Calculated properties

Task: estimate the r2SCAN+rVV10 result for the V(As)× defect in H₂MnAsO₅ (#15) (36-atom cell, chemical potentials of the pure elements) (remark: not the ground state).
Answer: defect formation energy 9.6 eV

Task: estimate the DD-r2SCANH result for Ba₂ZnNAs (#11).
Answer: computed widest gap near the Fermi level 1.460 eV and computed gap between filled and empty levels 1.460 eV

Task: estimate the PBEsol result for a PbCuF₄(010) slab (#12) (slab thickness = 8.6 Å).
Answer: ionization potential 7.1 eV

Q: What does LDA give for the (110) surface of pyrite PdN2 (Pa-3) (3.4 Å film) (remark: doubtful: a label or description may not fit the structure that was computed)?
A: The work function is 5.0 eV.

Q: What does optB88-vdW give for a CoPdP(100) slab (#129) (slab thickness = 3.6 Å)?
A: The computed band gap is 0.0 eV.

Q: What does HSE06 give for the (110) surface of TaOsSb (F-43m) (8.7 Å film)?
A: The electron affinity is 4.1 eV.

Task: estimate the HISS result for InAl₂AsSb₂ (#44) (remark: doubtful).
Answer: mean electron mass 0.10 electron masses

Task: estimate the HSE06 result for a CrIr₂Zn(110) slab (#123) (slab thickness = 9.6 Å).
Answer: work function 5.0 eV

Task: estimate the WC result for the (11-20) surface of ScO (R-3m) (4.9 Å film).
Answer: work function 2.2 eV

Q: What does HSE06 give for a Ca₃Pd₄Sn₂(010) slab (#12) (slab thickness = 4.5 Å) (remark: doubtful: it includes the strain energy of another functional's geometry)?
A: The surface energy is 0.9 J/m².

Q: What does vdW-DF-cx give for a MnFePtNi₃(110) slab (#99) (slab thickness = 7.4 Å) (remark: doubtful: it includes the strain energy of another functional's geometry)?
A: The surface energy is 2.6 J/m².

Task: estimate the MS0 result for the Sc(Ta) defect in Zr₂TaMoC₄ (#1) (1/4 substitution) (remark: doubtful: it includes the strain energy of another functional's geometry).
Answer: substitution energy -0.6 eV

Q: What does rev-vdW-DF2 give for the Se(S) defect (next to 1 Mo and 2 Re) in NbMo₂ReS₈ (#25) (1/16 substitution) (remark: doubtful: it includes the strain energy of another functional's geometry)?
A: The substitution energy is 0.5 eV.

Task: estimate the r2SCAN+D3(BJ) result for TiSbSe₄ (#12).
Answer: energy of formation -0.7 eV per atom

Q: What does r2SCAN give for the Liᵢ× defect in TiBiAl₂O₆ (#146) (40-atom cell, chemical potentials of the pure elements) (remark: doubtful: the run may have ended in a false, metastable or unconverged electronic or spin state)?
A: The defect formation energy is 0.2 eV.

Task: estimate the HISS+SOC result for a SrLaAgSe₃(100) slab (#11) (slab thickness = 22.9 Å) (remark: doubtful: it includes the strain energy of another functional's geometry).
Answer: surface energy 0.7 J/m²

Task: estimate the HSE06 result for the Cᵢ× defect in NiAuSn₄ (#123) (24-atom host supercell).
Answer: density of states within about 0.4 eV of the Fermi level 0.365 states/eV per atom

Q: What does MACE-MPA-0 (machine-learned potential) give for FeCo₇Ni₂ (#156)?
A: The shear modulus (Hill average) is 80.37 GPa, the Young's modulus (Hill average) is 211.2 GPa, the elastic constant C11 is 308.8 GPa, the elastic constant C12 is 149.3 GPa, the elastic constant C13 is 105.0 GPa and the elastic constant C33 is 368.1 GPa.

Q: What does rVV10 give for the As(S) defect (next to 3 W) in W₃VS₆Se₂ (#44) (1/12 substitution)?
A: The density of states within about 0.4 eV of the Fermi level is 0.512 states/eV per atom.

Task: estimate the optB88-vdW result for CaY₄Rh₅ (#123).
Answer: density of states within about 0.2 eV of the Fermi level 0.445 states/eV per atom

Q: What does SevenNet-0 (machine-learned potential) give for a Ba₃AuAg₃(100) slab (#12) (slab thickness = 11.2 Å)?
A: The surface energy is 0.2 J/m².

Q: What does PBEsol give for Fe substituting for In (next to 4 Sb) in In5P2AsSb2 (F222) (1 in 15) (remark: doubtful: the moment doesn't fit the electron count, so bands are partly filled on this k-mesh)?
A: The net spin moment of the cell is 3.741 μB and the largest spin moment on one atom is 2.816 μB.

Q: What does HSE06 give for the (001) surface of gallium vanadate (GaVO₄) (#12) (slab thickness = 6.2 Å)?
A: The electron affinity is 4.0 eV.

Task: estimate the RS-DDH result for ordered CdS₀.₆Se₀.₄ (#44).
Answer: computed widest gap near the Fermi level 1.726 eV and computed gap between filled and empty levels 1.726 eV